Crystal & Space group & Case & Method & Remark & Result \\
\hline
Ti3Ag & P4/nmm & - & r2SCAN & - & density of states N(E) averaged over approximately E_F ± 0.4 eV 1.095 states/eV per atom \\
HfAgZn & I4mm & (110)-oriented surface, 10.8 Å slab & mBEEF & - & density of states N(E) averaged over approximately E_F ± 0.2 eV 0.639 states/eV per atom \\
BaSrCuGe & R3m & (11-20)-oriented surface, 8.6 Å slab & LDA & - & E_vac − E_F 2.82 eV \\
Sr3Al2P4 & C2/c & Ge substituting for P (site 1 of 2), 1 in 16 & r2SCAN & - & net μ_spin per cell 1 μ_B; highest spin magnetic moment among all atomic sites 0.264 μ_B \\
PuGa3 & R-3m & - & r2SCAN & - & density of states N(E) averaged over approximately E_F ± 0.4 eV 0.884 states/eV per atom; highest spin magnetic moment among all atomic sites 5.007 μ_B \\
Cs2CdPb & Cmcm & - & r2SCAN & - & electron effective mass 0.50 m_0 \\
ordered TaWS3.5Te0.5 & P3m1 & substitutional vanadium impurity at the tungsten site (next to 3 S and 3 Te), 1 in every 8 substituted & PET-OMat-S (machine-learned potential) & doubtful: it includes the strain energy of another functional's geometry & substitutional energy -0.52 eV \\
Ba2HfO4 & I4/mmm & substitutional tantalum impurity at the hafnium site (Ta_Hf), 1 in every 5 substituted & WC & doubtful: the moment doesn't fit the electron count, so bands are partly filled on this k-mesh & theoretical maximum bandgap in the neighbourhood of the Fermi energy 3.086 eV; theoretical energy gap between occupied and unoccupied states 0.000 eV \\
PdSnS & Pca21 & neutral Sn interstitial, 24-atom cell & r2SCAN & - & maximum host-atom displacement 1.216 Å \\
Cs2NaErF6 & I4/mmm & K substituting for Cs, 1 in 6 & MACE-MPA-0 (machine-learned potential) & not the ground state & substitutional energy 0.13 eV \\
Sr3Tl6As4P2 & P-1 & - & LDA & doubtful: it includes the strain energy of another functional's geometry & E_form -0.44 eV per atom \\
CuGaSiSe4 & I-4 & neutral lithium interstitial (Li_i), 35 atoms per supercell, pure elements as reference & GAM & - & formation energy E_f -0.06 eV \\